Relaxed structures from a DFT study of these cases:
- an N vacancy with added F near the interface of pseudomorphic Al0.25Ga0.75N on GaN(0001)
- an N vacancy near the interface of pseudomorphic Al0.25Ga0.75N on GaN(0001)

They can include metastable forms and reference structures, such as a clean host or a free molecule. Learned potentials proposed many of the starting structures, and made any amorphous part.

A periodic cell (Al20FGa140N159), relaxed in r2SCAN:
320
Lattice="12.7344 0 0 0 11.0283 0 0 0 25.7721" pbc="T T T"
N 7.96 10.172 0.588
N 0.013 1.861 0.721
N 3.182 1.854 0.671
N 9.617 1.887 0.744
N 1.595 4.612 0.717
N 4.773 4.618 0.719
N 7.963 4.606 0.72
N 11.162 4.631 0.726
N 0.006 7.375 0.666
N 3.182 7.372 0.71
N 6.369 7.369 0.66
N 9.549 7.377 0.705
N 1.594 10.126 0.716
N 4.77 10.124 0.703
N 11.144 10.13 0.709
N 6.331 1.871 0.752
Ga 1.601 0.935 1.349
Ga 7.977 0.951 1.3
Ga 3.184 3.688 1.347
Ga 1.588 6.455 1.34
Ga 4.781 6.464 1.341
Ga 7.955 6.459 1.333
Ga 11.151 6.474 1.344
Ga -0.001 9.202 1.338
Ga 3.185 9.204 1.349
Ga 6.392 9.223 1.286
Ga 9.525 9.232 1.298
Ga 4.75 0.923 1.365
Ga 11.171 0.928 1.376
Ga 0.008 3.698 1.362
Ga 6.365 3.717 1.377
Ga 9.568 3.725 1.38
N 1.596 0.935 3.302
N 4.77 0.931 3.308
N 7.963 0.941 3.268
N 11.152 0.931 3.318
N 0.002 3.691 3.311
N 3.186 3.687 3.301
N 6.369 3.698 3.317
N 9.555 3.702 3.321
N 1.591 6.448 3.296
N 4.778 6.452 3.295
N 7.958 6.451 3.289
N 11.146 6.456 3.298
N 0.001 9.203 3.294
N 3.185 9.204 3.3
N 6.376 9.21 3.26
N 9.543 9.214 3.268
Ga 0.007 1.853 3.948
Ga 3.183 1.852 3.947
Ga 6.372 1.85 3.927
Ga 9.552 1.853 3.931
Ga 1.595 4.611 3.938
Ga 4.773 4.615 3.94
Ga 7.96 4.62 3.946
Ga 11.149 4.62 3.945
Ga 0.003 7.369 3.938
Ga 3.184 7.366 3.934
Ga 6.37 7.377 3.922
Ga 9.548 7.378 3.92
Ga 1.592 10.122 3.935
Ga 4.783 10.116 3.927
Ga 7.959 10.131 3.916
Ga 11.139 10.116 3.93
N 0.002 1.848 5.898
N 3.184 1.847 5.896
N 6.369 1.846 5.883
N 9.55 1.847 5.886
N 1.593 4.604 5.892
N 4.774 4.606 5.892
N 7.959 4.607 5.895
N 11.145 4.607 5.896
N 0.001 7.361 5.891
N 3.183 7.361 5.888
N 6.368 7.365 5.879
N 9.55 7.365 5.879
N 1.592 10.118 5.889
N 4.778 10.115 5.883
N 7.958 10.121 5.875
N 11.141 10.115 5.885
Ga 1.592 0.926 6.531
Ga 4.778 0.925 6.522
Ga 7.959 0.927 6.522
Ga 11.141 0.925 6.523
Ga 0.001 3.686 6.532
Ga 3.184 3.686 6.53
Ga 6.367 3.684 6.526
Ga 9.551 3.685 6.525
Ga 1.592 6.442 6.528
Ga 4.777 6.444 6.523
Ga 7.959 6.447 6.523
Ga 11.14 6.446 6.525
Ga -0.001 9.199 6.526
Ga 3.185 9.198 6.524
Ga 6.369 9.2 6.521
Ga 9.547 9.2 6.522
N 1.59 0.92 8.483
N 4.775 0.92 8.477
N 7.957 0.92 8.476
N 11.141 0.92 8.477
N -0.001 3.678 8.486
N 3.182 3.678 8.482
N 6.365 3.677 8.481
N 9.549 3.678 8.479
N 1.59 6.435 8.481
N 4.775 6.436 8.477
N 7.957 6.436 8.477
N 11.139 6.436 8.479
N 3.182 9.192 8.48
N 6.366 9.193 8.475
N 9.548 9.193 8.479
N 12.732 9.193 8.479
Ga 3.183 1.839 9.116
Ga 6.366 1.837 9.116
Ga 9.549 1.839 9.114
Ga 12.732 1.837 9.118
Ga 1.592 4.597 9.121
Ga 4.773 4.597 9.117
Ga 7.958 4.597 9.115
Ga 11.139 4.598 9.118
Ga 3.183 7.352 9.117
Ga 6.366 7.354 9.114
Ga 9.548 7.353 9.117
Ga 12.732 7.354 9.115
Ga 1.589 10.11 9.118
Ga 4.776 10.111 9.116
Ga 7.956 10.111 9.116
Ga 11.141 10.111 9.116
N 3.181 1.832 11.068
N 6.364 1.829 11.071
N 9.547 1.832 11.066
N 12.731 1.829 11.073
N 1.591 4.59 11.075
N 4.77 4.59 11.072
N 7.958 4.59 11.069
N 11.137 4.59 11.072
N 3.181 7.343 11.071
N 6.364 7.346 11.066
N 9.548 7.343 11.072
N 12.731 7.346 11.067
N 1.586 10.105 11.072
N 4.775 10.105 11.071
N 7.954 10.105 11.071
N 11.141 10.105 11.071
Ga 1.59 0.914 11.713
Ga 4.771 0.914 11.711
Ga 7.957 0.914 11.711
Ga 11.137 0.914 11.711
Ga 3.181 3.667 11.713
Ga 6.364 3.669 11.7
Ga 9.547 3.667 11.712
Ga 12.73 3.669 11.703
Ga 1.587 6.428 11.712
Ga 4.773 6.427 11.71
Ga 7.954 6.426 11.71
Ga 11.141 6.427 11.711
Ga 3.18 9.184 11.699
Ga 6.364 9.182 11.71
Ga 9.547 9.184 11.7
Ga 12.731 9.182 11.711
N 6.363 3.662 13.646
N 12.729 3.662 13.649
N 3.178 9.177 13.645
N 9.547 9.176 13.646
N 1.617 0.925 13.672
N 4.739 0.925 13.669
N 7.985 0.924 13.67
N 11.106 0.925 13.669
N 3.179 3.627 13.672
N 9.546 3.626 13.67
N 1.556 6.438 13.67
N 4.8 6.436 13.668
N 7.923 6.434 13.668
N 11.17 6.435 13.67
N 6.361 9.14 13.669
N 12.729 9.141 13.669
Al 3.179 1.824 14.277
Ga 6.362 1.824 14.289
Al 9.546 1.824 14.276
Ga 12.728 1.824 14.291
Ga 1.586 4.581 14.288
Ga 4.772 4.579 14.289
Ga 7.954 4.578 14.291
Ga 11.136 4.579 14.291
Ga 3.179 7.339 14.285
Al 6.362 7.335 14.27
Ga 9.546 7.336 14.282
Al 12.729 7.338 14.274
Ga 1.587 10.096 14.287
Ga 4.769 10.097 14.284
Ga 7.954 10.095 14.285
Ga 11.138 10.098 14.285
N 3.178 1.818 16.171
N 9.544 1.817 16.169
N 6.362 1.852 16.243
N 12.725 1.853 16.248
N 1.554 4.558 16.244
N 4.803 4.553 16.246
N 7.923 4.55 16.248
N 11.165 4.553 16.248
N 6.361 7.325 16.16
N 12.728 7.333 16.166
N 3.178 7.369 16.24
N 9.546 7.362 16.235
N 1.616 10.074 16.242
N 4.734 10.075 16.238
N 7.984 10.069 16.239
N 11.108 10.076 16.239
Ga 7.959 0.901 16.849
Ga 3.177 3.648 16.849
Al 12.728 3.655 16.847
Ga 1.579 6.418 16.846
Ga 4.774 6.413 16.844
Ga 7.947 6.411 16.843
Ga 11.144 6.414 16.846
Al 3.176 9.171 16.84
Ga 6.354 9.157 16.831
Al 9.55 9.165 16.828
Ga 12.727 9.165 16.846
Ga 1.59 0.904 16.851
Ga 4.766 0.904 16.853
Ga 11.124 0.905 16.858
Al 6.362 3.649 16.854
Ga 9.544 3.641 16.863
N 6.363 3.639 18.749
N 12.729 3.651 18.738
N 3.173 9.168 18.731
N 9.561 9.152 18.71
N 1.614 0.918 18.808
N 4.74 0.917 18.812
N 7.983 0.899 18.802
N 11.091 0.919 18.82
N 3.174 3.614 18.805
N 9.542 3.598 18.825
N 1.552 6.43 18.802
N 4.796 6.42 18.798
N 7.92 6.419 18.799
N 11.174 6.422 18.8
N 6.343 9.112 18.777
N 12.727 9.131 18.801
Al 3.177 1.815 19.41
Ga 6.375 1.804 19.441
Ga 12.721 1.823 19.416
Ga 1.579 4.571 19.409
Ga 4.775 4.561 19.409
Ga 7.947 4.562 19.419
Ga 11.142 4.563 19.412
Ga 3.177 7.336 19.405
Al 6.357 7.317 19.393
Ga 9.547 7.327 19.398
Al 12.728 7.331 19.404
Ga 7.956 10.05 19.36
Ga 1.589 10.084 19.406
Ga 4.762 10.081 19.399
Ga 11.128 10.083 19.405
Al 9.52 1.796 19.452
N 3.175 1.818 21.301
N 6.351 7.296 21.278
N 12.731 7.338 21.294
N 7.983 9.95 21.27
N 6.386 1.822 21.412
N 9.489 1.778 21.361
N 12.717 1.858 21.378
N 4.802 4.542 21.366
N 7.922 4.544 21.381
N 11.173 4.547 21.367
N 1.554 4.561 21.369
N 9.555 7.339 21.352
N 3.178 7.373 21.363
N 1.616 10.075 21.364
N 4.731 10.069 21.358
N 11.103 10.074 21.364
Ga 6.346 9.125 21.937
Al 9.553 9.138 21.939
Ga 1.585 0.905 21.964
Ga 4.767 0.9 21.963
Ga 11.107 0.906 21.98
Ga 3.176 3.65 21.971
Al 6.364 3.642 21.976
Ga 9.546 3.637 21.983
Al 12.731 3.661 21.976
Ga 1.58 6.426 21.969
Ga 4.77 6.407 21.963
Ga 7.947 6.41 21.964
Ga 11.151 6.413 21.966
Al 3.174 9.176 21.967
Ga 12.725 9.171 21.969
Ga 7.928 0.71 22.094
N 9.566 9.164 23.831
N 1.615 0.94 23.924
N 4.707 0.939 23.931
N 11.097 0.965 23.948
N 3.176 3.637 23.934
N 0.013 3.686 23.873
N 6.327 3.736 23.871
N 9.628 3.752 23.937
N 1.554 6.465 23.928
N 4.787 6.465 23.922
N 7.92 6.454 23.923
N 11.198 6.495 23.922
N 6.316 9.096 23.891
N 3.168 9.204 23.86
N 12.728 9.176 23.928
Ga 7.925 10.178 24.293
F 8.054 1.806 24.412
Al 3.144 1.844 24.546
Ga 0.019 1.854 24.541
Ga 1.591 4.609 24.536
Ga 4.742 4.641 24.537
Ga 7.966 4.608 24.536
Ga 11.202 4.673 24.541
Al 6.359 7.342 24.532
Al 0.006 7.384 24.538
Ga 3.175 7.375 24.528
Ga 9.546 7.364 24.522
Ga 1.588 10.115 24.535
Ga 4.773 10.092 24.522
Ga 11.113 10.114 24.528
Ga 6.129 1.998 24.63
Al 9.757 2.045 24.667

A periodic cell (Al20FGa140N159, charge +2), relaxed in HSE06:
320
Lattice="12.7344 0 0 0 11.0283 0 0 0 25.7721" pbc="T T T"
N 3.186 1.836 0.659
N 6.364 1.842 0.713
N 9.55 1.84 0.662
N 12.732 1.84 0.704
N 1.589 4.593 0.705
N 4.779 4.593 0.703
N 7.957 4.596 0.711
N 11.143 4.593 0.704
N 3.183 7.354 0.705
N 6.366 7.356 0.659
N 9.55 7.357 0.704
N 12.733 7.352 0.661
N 1.593 10.109 0.706
N 4.773 10.108 0.713
N 7.96 10.106 0.713
N 11.14 10.11 0.71
Ga 1.593 0.919 1.346
Ga 7.97 0.927 1.345
Ga 3.178 3.671 1.345
Ga 1.585 6.434 1.342
Ga 4.773 6.438 1.347
Ga 7.954 6.442 1.349
Ga 11.153 6.435 1.347
Ga 0.005 9.18 1.346
Ga 4.747 0.909 1.369
Ga 11.15 0.917 1.357
Ga 0.002 3.677 1.357
Ga 6.368 3.703 1.38
Ga 9.553 3.685 1.357
Ga 3.173 9.185 1.36
Ga 6.344 9.175 1.369
Ga 9.575 9.181 1.38
N 1.592 0.92 3.291
N 4.772 0.92 3.3
N 7.958 0.919 3.28
N 11.138 0.92 3.295
N 3.183 3.674 3.29
N 6.367 3.676 3.307
N 9.549 3.674 3.295
N 12.733 3.676 3.298
N 1.589 6.434 3.29
N 4.777 6.434 3.292
N 7.956 6.435 3.292
N 11.142 6.434 3.292
N 3.183 9.191 3.301
N 6.366 9.188 3.3
N 9.549 9.191 3.307
N 12.733 9.188 3.292
Ga 0.001 1.839 3.943
Ga 3.178 1.841 3.949
Ga 6.366 1.837 3.947
Ga 9.55 1.839 3.947
Ga 1.591 4.597 3.94
Ga 4.769 4.597 3.946
Ga 7.961 4.598 3.949
Ga 11.144 4.596 3.943
Ga 9.551 7.348 3.947
Ga 0 7.352 3.944
Ga 3.18 7.351 3.942
Ga 1.589 10.11 3.942
Ga 7.957 10.11 3.948
Ga 11.147 10.11 3.948
Ga 6.366 7.348 3.951
Ga 4.77 10.107 3.951
N 3.183 1.838 5.892
N 6.367 1.837 5.89
N 9.548 1.838 5.889
N 12.733 1.838 5.889
N 1.591 4.595 5.887
N 4.774 4.595 5.89
N 7.958 4.596 5.891
N 11.141 4.595 5.889
N 3.183 7.352 5.888
N 6.367 7.352 5.893
N 9.549 7.352 5.891
N 12.733 7.352 5.89
N 1.591 10.11 5.889
N 4.775 10.11 5.893
N 7.957 10.111 5.89
N 11.142 10.11 5.891
Ga 1.59 0.919 6.534
Ga 4.774 0.919 6.536
Ga 7.958 0.919 6.538
Ga 11.142 0.919 6.534
Ga -0.001 3.676 6.533
Ga 3.181 3.677 6.534
Ga 6.366 3.677 6.535
Ga 9.55 3.677 6.535
Ga 1.591 6.433 6.532
Ga 4.773 6.433 6.535
Ga 7.959 6.433 6.537
Ga 11.142 6.433 6.534
Ga 0 9.19 6.534
Ga 3.181 9.189 6.534
Ga 6.366 9.191 6.536
Ga 9.55 9.191 6.535
N 1.59 0.919 8.483
N 4.775 0.919 8.484
N 7.957 0.919 8.485
N 11.141 0.919 8.483
N 3.183 3.677 8.483
N 6.366 3.676 8.486
N 9.549 3.676 8.483
N 12.733 3.676 8.484
N 1.591 6.433 8.481
N 4.774 6.433 8.484
N 7.958 6.433 8.485
N 11.141 6.433 8.483
N 3.183 9.191 8.486
N 6.367 9.191 8.485
N 9.549 9.191 8.486
N 12.733 9.191 8.483
Ga -0.001 1.837 9.122
Ga 3.182 1.838 9.12
Ga 6.366 1.837 9.125
Ga 9.55 1.838 9.122
Ga 1.592 4.596 9.121
Ga 4.773 4.596 9.123
Ga 7.959 4.595 9.124
Ga 11.14 4.596 9.122
Ga -0.001 7.352 9.119
Ga 3.182 7.351 9.122
Ga 6.366 7.352 9.121
Ga 9.55 7.351 9.123
Ga 1.589 10.11 9.122
Ga 4.775 10.11 9.123
Ga 7.957 10.11 9.125
Ga 11.143 10.11 9.123
N 3.183 1.838 11.072
N 6.367 1.835 11.08
N 9.549 1.838 11.074
N 12.733 1.835 11.077
N 1.593 4.597 11.076
N 4.773 4.596 11.078
N 7.96 4.596 11.079
N 11.139 4.596 11.077
N 3.183 7.35 11.076
N -0.001 7.352 11.071
N 6.366 7.353 11.073
N 9.55 7.35 11.078
N 1.589 10.111 11.076
N 4.777 10.111 11.079
N 7.956 10.112 11.08
N 11.143 10.111 11.078
Ga 1.593 0.92 11.71
Ga 4.772 0.921 11.713
Ga 7.96 0.92 11.715
Ga 11.139 0.921 11.713
Ga -0.001 3.676 11.699
Ga 3.182 3.674 11.711
Ga 6.366 3.676 11.702
Ga 9.55 3.674 11.713
Ga 1.589 6.434 11.71
Ga 4.776 6.435 11.711
Ga 7.956 6.435 11.711
Ga 11.144 6.435 11.71
Ga -0.001 9.188 11.71
Ga 3.182 9.19 11.699
Ga 6.366 9.188 11.713
Ga 9.55 9.191 11.702
N -0.001 3.677 13.649
N 3.182 9.19 13.65
N 1.621 0.936 13.673
N 4.745 0.937 13.678
N 7.988 0.937 13.682
N 11.111 0.937 13.678
N 3.182 3.642 13.673
N 9.55 3.641 13.678
N 6.366 3.675 13.655
N 1.561 6.451 13.673
N 4.804 6.451 13.674
N 7.928 6.45 13.674
N 11.172 6.451 13.673
N -0.001 9.156 13.673
N 6.367 9.156 13.679
N 9.549 9.191 13.655
Ga 0.001 1.841 14.28
Al 3.181 1.839 14.268
Ga 6.366 1.84 14.286
Al 9.55 1.838 14.274
Ga 1.589 4.595 14.281
Ga 4.774 4.595 14.281
Ga 7.957 4.596 14.28
Ga 11.145 4.595 14.28
Al 0 7.352 14.268
Ga 3.182 7.354 14.281
Al 6.366 7.351 14.268
Ga 9.55 7.352 14.28
Ga 1.592 10.109 14.281
Ga 4.771 10.108 14.28
Ga 7.96 10.109 14.286
Ga 11.142 10.108 14.28
N 3.181 1.839 16.168
N 9.549 1.838 16.182
N 0.001 1.874 16.243
N 1.561 4.578 16.244
N 4.802 4.579 16.244
N 7.928 4.58 16.245
N 11.174 4.579 16.243
N 0 7.352 16.169
N 3.182 7.387 16.244
N 6.366 7.35 16.17
N 9.551 7.385 16.244
N 1.621 10.092 16.244
N 4.742 10.091 16.244
N 11.114 10.091 16.244
N 6.367 1.872 16.259
N 7.988 10.093 16.259
Ga 1.597 0.922 16.834
Ga 4.759 0.92 16.827
Ga 7.966 0.924 16.839
Ga 11.143 0.92 16.828
Al 0.001 3.677 16.832
Ga 3.18 3.669 16.835
Al 6.364 3.684 16.827
Ga 9.552 3.677 16.828
Ga 1.584 6.437 16.835
Ga 4.778 6.437 16.835
Ga 7.952 6.439 16.834
Ga 11.152 6.438 16.834
Ga 0.002 9.181 16.835
Al 3.179 9.189 16.832
Ga 6.359 9.178 16.827
Al 9.557 9.186 16.827
N 0 3.676 18.733
N 6.364 3.688 18.731
N 3.181 9.19 18.733
N 9.559 9.183 18.731
N 1.623 0.936 18.801
N 4.731 0.934 18.799
N 11.119 0.934 18.797
N 3.181 3.638 18.802
N 9.553 3.65 18.797
N 1.558 6.452 18.801
N 4.803 6.453 18.803
N 7.926 6.453 18.804
N 11.177 6.453 18.802
N 6.358 9.146 18.8
N 0 9.153 18.801
N 7.991 0.938 18.851
Ga 6.33 1.866 19.345
Ga 7.964 10.064 19.345
Ga 0.007 1.848 19.391
Al 3.173 1.841 19.393
Al 9.585 1.858 19.357
Ga 1.584 4.594 19.394
Ga 4.771 4.598 19.392
Ga 7.954 4.596 19.39
Ga 11.157 4.597 19.392
Al 6.362 7.344 19.393
Al 0.002 7.353 19.394
Ga 3.178 7.36 19.393
Ga 9.555 7.35 19.393
Ga 1.596 10.105 19.394
Ga 4.76 10.102 19.389
Ga 11.144 10.104 19.391
N 3.182 1.838 21.293
N 9.572 1.851 21.282
N 0 7.353 21.291
N 6.367 7.352 21.293
N 6.354 1.881 21.362
N 12.733 1.876 21.36
N 1.558 4.577 21.361
N 4.806 4.575 21.362
N 7.926 4.575 21.363
N 11.175 4.576 21.36
N 3.181 7.391 21.36
N 9.55 7.39 21.363
N 1.623 10.091 21.361
N 4.743 10.091 21.363
N 7.989 10.077 21.362
N 11.108 10.092 21.362
Ga 7.963 0.922 21.557
Ga 4.75 0.915 21.944
Ga 4.772 6.438 21.949
Ga 6.35 9.173 21.944
Ga 1.595 0.919 21.953
Ga 11.153 0.915 21.954
Al 0.002 3.677 21.959
Ga 3.177 3.67 21.957
Al 6.365 3.691 21.951
Ga 9.554 3.688 21.954
Ga 1.583 6.437 21.959
Ga 7.952 6.44 21.956
Ga 11.156 6.438 21.951
Ga 0.004 9.178 21.958
Al 3.176 9.187 21.96
Al 9.564 9.184 21.951
N 1.617 0.93 23.914
N 4.73 0.932 23.915
N 11.107 0.934 23.917
N 3.182 3.632 23.921
N 9.548 3.641 23.918
N -0.001 3.672 23.858
N 6.367 3.689 23.855
N 11.185 6.45 23.914
N 1.556 6.453 23.919
N 4.797 6.458 23.912
N 7.923 6.454 23.923
N 6.356 9.146 23.915
N 3.185 9.195 23.859
N 9.561 9.186 23.855
N 12.731 9.15 23.92
F 8.14 1.026 23.996
Ga 0.015 1.846 24.53
Al 3.14 1.84 24.538
Ga 1.583 4.598 24.529
Ga 4.743 4.627 24.531
Ga 7.961 4.602 24.543
Ga 11.166 4.603 24.531
Al 6.347 7.319 24.54
Ga 9.573 7.316 24.532
Al 0.006 7.353 24.538
Ga 3.17 7.362 24.53
Ga 1.592 10.102 24.53
Ga 4.753 10.098 24.549
Ga 11.156 10.105 24.542
Al 9.682 1.915 24.585
Ga 6.109 1.998 24.629
Ga 7.969 9.81 24.629

A periodic cell (Al20FGa140N159, charge +1, net moment 1 μB), relaxed in HSE06:
320
Lattice="12.7344 0 0 0 11.0283 0 0 0 25.7721" pbc="T T T"
N 9.55 1.841 0.647
N 3.18 1.831 0.667
N 6.357 1.836 0.733
N 12.732 1.842 0.71
N 1.591 4.592 0.711
N 4.776 4.583 0.712
N 7.956 4.589 0.714
N 11.149 4.598 0.713
N 3.18 7.348 0.71
N 6.359 7.339 0.671
N 9.547 7.35 0.711
N 12.732 7.354 0.667
N 1.587 10.107 0.71
N 4.766 10.099 0.714
N 7.951 10.082 0.748
N 11.132 10.109 0.713
Ga 1.591 0.917 1.346
Ga 7.963 0.909 1.331
Ga 11.144 0.916 1.349
Ga 3.179 3.665 1.345
Ga 1.583 6.434 1.341
Ga 4.77 6.426 1.346
Ga 7.951 6.434 1.346
Ga 11.148 6.439 1.346
Ga 12.731 9.184 1.342
Ga 4.75 0.903 1.362
Ga 0.003 3.678 1.357
Ga 6.366 3.685 1.369
Ga 9.552 3.684 1.351
Ga 3.171 9.181 1.355
Ga 6.342 9.164 1.365
Ga 9.557 9.177 1.369
N 1.59 0.917 3.296
N 4.769 0.914 3.304
N 7.961 0.917 3.282
N 11.137 0.919 3.294
N 3.181 3.669 3.296
N 6.366 3.673 3.309
N 9.55 3.671 3.295
N 12.732 3.674 3.303
N 1.586 6.431 3.294
N 4.772 6.428 3.297
N 7.954 6.43 3.297
N 11.141 6.433 3.296
N 3.178 9.186 3.303
N 6.358 9.181 3.307
N 9.55 9.186 3.311
N 12.73 9.187 3.294
Ga 3.178 1.836 3.946
Ga 6.366 1.832 3.937
Ga 9.548 1.835 3.941
Ga 12.732 1.836 3.939
Ga 1.59 4.594 3.938
Ga 4.769 4.591 3.942
Ga 7.959 4.594 3.942
Ga 11.142 4.595 3.939
Ga 3.179 7.347 3.939
Ga 6.362 7.343 3.947
Ga 9.548 7.346 3.943
Ga 12.732 7.351 3.941
Ga 1.587 10.106 3.939
Ga 4.768 10.102 3.947
Ga 7.955 10.106 3.936
Ga 11.142 10.107 3.942
N 3.181 1.835 5.894
N 6.366 1.834 5.888
N 9.548 1.835 5.89
N 12.731 1.835 5.89
N 1.59 4.593 5.89
N 4.773 4.592 5.892
N 7.958 4.592 5.892
N 11.14 4.593 5.89
N 3.181 7.349 5.891
N 6.365 7.348 5.895
N 9.548 7.349 5.893
N 12.732 7.35 5.891
N 1.589 10.107 5.891
N 4.772 10.106 5.895
N 7.955 10.108 5.888
N 11.14 10.108 5.891
Ga 1.588 0.916 6.531
Ga 4.773 0.916 6.531
Ga 7.956 0.916 6.531
Ga 11.14 0.917 6.531
Ga 3.18 3.674 6.531
Ga 6.365 3.672 6.53
Ga 9.549 3.674 6.531
Ga 12.732 3.674 6.53
Ga 1.589 6.431 6.53
Ga 4.771 6.43 6.532
Ga 7.957 6.43 6.533
Ga 11.14 6.431 6.53
Ga 3.179 9.187 6.532
Ga 6.365 9.188 6.53
Ga 9.548 9.188 6.529
Ga 12.732 9.188 6.531
N 1.589 0.917 8.483
N 4.774 0.917 8.483
N 7.957 0.917 8.483
N 11.14 0.918 8.483
N 3.182 3.675 8.483
N 6.365 3.674 8.485
N 9.549 3.674 8.483
N 12.732 3.674 8.484
N 1.59 6.431 8.482
N 4.773 6.431 8.484
N 7.957 6.431 8.485
N 11.14 6.431 8.483
N 3.181 9.188 8.486
N 6.365 9.189 8.483
N 9.548 9.189 8.484
N 12.732 9.189 8.483
Ga 3.182 1.836 9.117
Ga 6.365 1.835 9.121
Ga 9.549 1.836 9.118
Ga 12.732 1.835 9.12
Ga 1.591 4.594 9.12
Ga 4.773 4.594 9.12
Ga 7.958 4.593 9.121
Ga 11.14 4.594 9.12
Ga 3.181 7.349 9.12
Ga 9.549 7.35 9.12
Ga 6.365 7.351 9.118
Ga 12.732 7.35 9.117
Ga 1.588 10.108 9.12
Ga 4.775 10.108 9.12
Ga 7.956 10.108 9.121
Ga 11.141 10.108 9.12
N 3.183 1.837 11.071
N 6.366 1.834 11.077
N 9.549 1.837 11.072
N 12.733 1.834 11.076
N 1.593 4.596 11.075
N 4.772 4.595 11.076
N 7.96 4.595 11.077
N 11.139 4.596 11.076
N 3.182 7.348 11.076
N 9.55 7.349 11.076
N -0.001 7.351 11.07
N 6.366 7.352 11.071
N 1.588 10.11 11.075
N 4.777 10.11 11.077
N 7.955 10.11 11.077
N 11.143 10.11 11.076
Ga 1.593 0.919 11.71
Ga 4.772 0.919 11.712
Ga 7.96 0.919 11.713
Ga 11.139 0.919 11.712
Ga -0.001 3.676 11.699
Ga 3.182 3.673 11.71
Ga 6.366 3.675 11.701
Ga 9.55 3.673 11.712
Ga 1.588 6.433 11.711
Ga 4.776 6.433 11.711
Ga 7.956 6.434 11.71
Ga 11.143 6.434 11.71
Ga -0.001 9.187 11.71
Ga 3.182 9.189 11.699
Ga 6.366 9.187 11.712
Ga 9.549 9.19 11.7
N 0 3.677 13.648
N 3.182 9.19 13.649
N 1.622 0.936 13.672
N 4.745 0.936 13.675
N 7.989 0.936 13.677
N 11.112 0.937 13.674
N 3.183 3.641 13.672
N 9.55 3.641 13.675
N 6.366 3.675 13.651
N 1.561 6.45 13.672
N 4.804 6.45 13.672
N 7.928 6.451 13.672
N 11.172 6.452 13.672
N -0.001 9.155 13.672
N 6.367 9.155 13.675
N 9.549 9.19 13.651
Ga 0.001 1.841 14.281
Al 3.182 1.839 14.269
Ga 6.367 1.84 14.286
Al 9.551 1.838 14.273
Ga 1.59 4.595 14.284
Ga 4.775 4.595 14.283
Ga 7.957 4.595 14.282
Ga 11.145 4.596 14.282
Al 0 7.353 14.271
Ga 3.182 7.353 14.284
Al 6.366 7.351 14.271
Ga 9.55 7.353 14.283
Ga 1.592 10.108 14.284
Ga 4.771 10.107 14.282
Ga 7.96 10.108 14.286
Ga 11.141 10.107 14.282
N 3.183 1.84 16.167
N 9.551 1.839 16.175
N 0.003 1.875 16.24
N 1.563 4.579 16.243
N 4.804 4.578 16.242
N 7.928 4.58 16.241
N 11.176 4.582 16.241
N 0.001 7.354 16.169
N 3.183 7.387 16.244
N 6.366 7.35 16.169
N 9.55 7.387 16.243
N 1.621 10.092 16.243
N 4.742 10.09 16.243
N 11.113 10.091 16.241
N 6.368 1.873 16.251
N 7.988 10.093 16.252
Ga 1.599 0.923 16.838
Ga 4.763 0.921 16.833
Ga 7.967 0.924 16.84
Ga 11.143 0.921 16.831
Al 0.002 3.678 16.835
Ga 3.183 3.669 16.84
Al 6.367 3.682 16.832
Ga 9.553 3.678 16.831
Ga 1.584 6.438 16.841
Ga 4.78 6.436 16.841
Ga 7.952 6.439 16.841
Ga 11.151 6.44 16.84
Ga 0 9.182 16.841
Al 3.18 9.189 16.837
Ga 6.361 9.179 16.834
Al 9.554 9.188 16.833
N 0.003 3.68 18.731
N 6.367 3.684 18.73
N 3.18 9.189 18.733
N 9.555 9.187 18.731
N 1.625 0.937 18.8
N 4.736 0.934 18.797
N 7.995 0.941 18.826
N 11.123 0.936 18.791
N 3.185 3.64 18.802
N 9.556 3.655 18.792
N 4.805 6.45 18.803
N 1.558 6.454 18.802
N 7.927 6.452 18.805
N 11.176 6.459 18.803
N 6.36 9.147 18.799
N 12.732 9.156 18.803
Al 3.179 1.84 19.396
Ga 0.008 1.851 19.395
Ga 6.343 1.858 19.363
Al 9.583 1.859 19.358
Ga 1.587 4.595 19.401
Ga 4.779 4.593 19.404
Ga 7.955 4.594 19.401
Ga 11.158 4.601 19.396
Al 6.364 7.345 19.4
Al 0.002 7.357 19.401
Ga 3.181 7.359 19.402
Ga 9.552 7.358 19.405
Ga 1.596 10.106 19.401
Ga 4.762 10.101 19.397
Ga 7.963 10.08 19.365
Ga 11.138 10.107 19.401
N 3.185 1.838 21.289
N 9.586 1.863 21.256
N 6.365 7.346 21.292
N 0.001 7.36 21.294
N 0.007 1.883 21.358
N 6.358 1.873 21.354
N 1.565 4.58 21.363
N 4.814 4.567 21.369
N 7.928 4.571 21.37
N 11.185 4.591 21.359
N 3.184 7.386 21.364
N 9.544 7.398 21.371
N 1.619 10.092 21.363
N 4.736 10.086 21.36
N 7.98 10.087 21.36
N 11.1 10.097 21.369
Ga 7.982 0.935 21.662
Ga 1.6 0.923 21.959
Ga 4.753 0.91 21.954
Ga 11.155 0.927 21.953
Al 0.007 3.685 21.965
Ga 3.182 3.666 21.965
Al 6.37 3.672 21.973
Ga 9.568 3.694 21.957
Ga 1.582 6.44 21.966
Ga 4.778 6.429 21.964
Ga 7.948 6.437 21.969
Ga 11.152 6.452 21.963
Al 3.173 9.184 21.968
Ga 6.345 9.168 21.963
Al 9.544 9.196 21.977
Ga 12.73 9.186 21.968
F 8.335 1.329 23.695
N 1.621 0.932 23.918
N 4.686 0.913 23.911
N 11.144 0.95 23.916
N 3.179 3.625 23.925
N 6.377 3.628 23.876
N 0.007 3.687 23.862
N 9.599 3.708 23.921
N 4.792 6.419 23.924
N 7.915 6.44 23.929
N 1.549 6.456 23.925
N 11.177 6.491 23.921
N 6.301 9.077 23.914
N 3.164 9.179 23.862
N 9.504 9.22 23.876
N 12.714 9.164 23.926
Al 3.148 1.834 24.543
Ga 0.033 1.854 24.532
Ga 1.592 4.601 24.532
Ga 4.768 4.576 24.535
Ga 7.962 4.585 24.539
Ga 11.185 4.65 24.535
Ga 3.175 7.348 24.531
Al 6.341 7.3 24.547
Al 0 7.371 24.541
Ga 9.54 7.359 24.534
Ga 1.583 10.103 24.531
Ga 4.745 10.082 24.537
Ga 11.119 10.115 24.539
Ga 6.212 1.84 24.598
Al 9.751 1.979 24.572
Ga 7.858 9.993 24.593
